First-principles data

low-cristobalite aluminium phosphate (C222_1) / r²SCAN (remark: signs depend on the cell's orientation) / electro-optic tensor element r41: -0.30 pm/V / electro-optic tensor element r52: -0.20 pm/V / electro-optic tensor element r63: -0.04 pm/V
beryllium sulphide (P6_3mc) / r²SCAN (remark: signs depend on the cell's orientation) / electro-optic tensor element r33: 0.29 pm/V / electro-optic tensor element r13: -0.14 pm/V / electro-optic tensor element r51: -0.14 pm/V
Sr2Al2GeO7 (P2_1) / r²SCAN (remark: signs depend on the cell's orientation) / electro-optic tensor element r52: -0.10 pm/V / electro-optic tensor element r63: -0.08 pm/V
ordered CuGa0.5Al0.5S2 (I-42m) / r²SCAN (remark: signs depend on the cell's orientation) / electro-optic tensor element r63: -0.13 pm/V
CuInAl4S8 (R3m) / r²SCAN (remark: signs depend on the cell's orientation) / electro-optic tensor element r33: 0.31 pm/V
57R-silicon carbide (R3m) / r²SCAN (remark: signs depend on the cell's orientation) / electro-optic tensor element r33: -0.30 pm/V / electro-optic tensor element r13: 0.30 pm/V / electro-optic tensor element r51: 0.29 pm/V / electro-optic tensor element r22: -0.02 pm/V
BiAuSeS (R3m) / r2SCAN and r2SCAN+rVV10 (remark: signs depend on the cell's orientation) / electro-optic tensor element r51: 0.11 pm/V
4H-aluminum nitride / r²SCAN (remark: signs depend on the cell's orientation) / electro-optic tensor element r13: 0.53 pm/V / electro-optic tensor element r51: 0.42 pm/V